Q: What does r2SCAN+D4 give for ThOSe [P4/nmm]?
A: The cell length a is 4.030 Å and the unit cell dimension c is 7.039 Å.
As measured, it has a = 4.038, c = 7.03 Å (PbFCl type).